When Ru4Ge3C (#146) (uniaxial [0001] strain of +1.5%) is calculated with PET-OMat-S (machine-learned potential) (remark: without LO-TO splitting), the maximum zone-center phonon frequency (no LO-TO splitting) is 534 cm⁻¹.
We ran MACE-MPA-0 (machine-learned potential) on MnFePtNi9 intermetallic (#156) (ε_biax = -2.4% in the (0001) plane, all other strains zero) and found that its strain energy E_s is 23.32 meV per atom and its average in-plane stress (tensile positive) is -14.44 GPa.